Na5MnI8 (Cmmm) | r2SCAN + spin-orbit coupling | MCA constant 1.02 MJ/m³ | magnetocrystalline anisotropy energy 3.2 meV per magnetic atom | total spin magnetisation (μ₀M_spin) 0.09 T
BaMgPt2Zn (I-4m2) | DFT-r2SCAN | resistivity–mean free path product along the worst axis 21.8 ×10⁻¹⁶ Ω m²
Sn4OSe3 (Pmn21) | r2SCAN+rVV10 | me* 0.59 mₑ
AcHgIO6 (P312) | DFT-r2SCAN | formation energy per atom -1.34 eV atom⁻¹
BaCuScS3 (Cmcm) | DFT-r2SCAN | a-axis electron effective mass 0.42 mₑ | electron effective mass along [010] 1.2 mₑ | me*[001] 1.2 mₑ
Mg3FePd12 (P4/mmm) | DFT-r2SCAN | Vzz(Fe) -0.54 ×10²¹ V/m² | electric field gradient asymmetry η at the iron nucleus 0.00
Sr9Ni7O21 (R-3c) | r2SCAN+U | mean atomic volume 12.5 Å³ per atom
Zr5Au3S (P63/mcm) | DFT-r2SCAN | bulk modulus B0 140 GPa
NbPd6Ga (P4/mmm) | DFT-r2SCAN | D(EF) 0.20 per eV per atom
Ag2SbSe2S (Cmc21) | r2SCAN+rVV10 | lightness (L*) 59 | CIE 1976 a* coordinate -5 | color parameter b* -9 | chroma (C*ab) 10
CdInCrS4 (Imma) | DFT-r2SCAN | formation energy per atom -0.89 eV atom⁻¹
Ti2NiRu (P4/mmm) | DFT-r2SCAN | mean Ti Bader volume 9.6 Å^3 | mean Ni Bader volume 16.5 Å^3 | mean Ru Bader volume 20.0 Å^3
Ca2LaIn3 (Cmmm) | DFT-r2SCAN | R at λ = 450 nm 59 % | R at λ = 550 nm 60 % | R at λ = 633 nm 61 % | R at λ = 650 nm 61 %
Ca2Mn2Si4O11(OH)4·2H2O (C2) | r2SCAN+U | θCW 121 K
WGaAl4 (P6322) | DFT-r2SCAN | volume-normalized absorption cross section of a small nanosphere in water (400–700 nm) 6.7 μm²/μm³ | volume-normalized absorption cross section of a small nanosphere in water (700–1350 nm) 3.2 μm²/μm³
BaNdFe2O5 (P4/mmm) | r2SCAN+U | ratio of bulk modulus to shear modulus 1.85 | speed of sound (longitudinal) 6.15 km/s | shear wave velocity 3.44 km/s | average sound speed v_avg 3.83 km/s | Debye temperature 481 K | minimum lattice thermal conductivity 1.3 W/(m·K)